DFT results

wurtzite AlN with La on 8.33% of the cation sites, with the dopants filling whole columns along c, stress-free, Al44La4N48 cell by r2SCAN+rVV10 → mean Bader charge of Al 2.49 e, mean Bader charge of La 1.84 e, mean Bader charge of N -2.44 e
antipolar o-ZrO2 (Pbca) with 12.5% of cation sites occupied by Al and 12.5% by Nb, fully relaxed Zr24Al4Nb4O64 supercell, one special quasi-random structure by r2SCAN+rVV10 → mean Bader charge of Al 2.60 e, mean Bader charge of Zr 2.69 e, mean Bader charge of Nb 2.87 e, mean Bader charge of O -1.35 e
wurtzite AlN with Sc on 41.7% of the cation sites, with the dopants filling whole columns along c, stress-free, Al28Sc20N48 cell by r2SCAN+rVV10 → mean Bader charge of Al 2.49 e, mean Bader charge of Sc 1.89 e, mean Bader charge of N -2.24 e
tetragonal HfO2 (P42/nmc) in which aluminum takes 12.5% of the metal sites by successively filling neighboring metal planes normal to the polar phase's c axis and is compensated by vacancies at 3.12% of the oxygen positions, fully relaxed Hf28Al4O62 supercell by r2SCAN+rVV10 (remark: the tetragonal cell is distorted, and is tetragonal only on average) → mean Bader charge of Al 2.58 e, mean Bader charge of Hf 2.73 e, mean Bader charge of O -1.40 e
sphalerite-type AlN with Er occupying 33.3% of the cation sublattice, fully relaxed Al32Er16N48 supercell, one special quasi-random structure by r2SCAN+rVV10 → mean Bader charge of Al 2.48 e, mean Bader charge of Er 1.87 e, mean Bader charge of N -2.27 e
cubic rocksalt (B1) Al0.75Sc0.25N doped with hafnium on 12.5% of the cation sites, charge-balanced by vacancies on 4.17% of the cation sites, fully relaxed Al28Sc12Hf6N48 supercell, one special quasi-random structure by r2SCAN+rVV10 → mean Bader charge of Al 2.52 e, mean Bader charge of Sc 1.89 e, mean Bader charge of Hf 2.38 e, mean Bader charge of N -2.24 e
Lu-doped rocksalt Al0.67Sc0.33N with 8.33% of the cation sites substituted, fully relaxed Al28Sc16Lu4N48 supercell, one special quasi-random structure by r2SCAN+rVV10 → mean Bader charge of Al 2.52 e, mean Bader charge of Sc 1.89 e, mean Bader charge of Lu 1.93 e, mean Bader charge of N -2.26 e
AlN in the NaCl (B1) structure containing 8.33% zinc and 8.33% silicon on the metal sites, fully relaxed Al40Zn4Si4N48 supercell, one special quasi-random structure by r2SCAN+rVV10 → mean Bader charge of Al 2.54 e, mean Bader charge of Si 3.15 e, mean Bader charge of Zn 1.22 e, mean Bader charge of N -2.48 e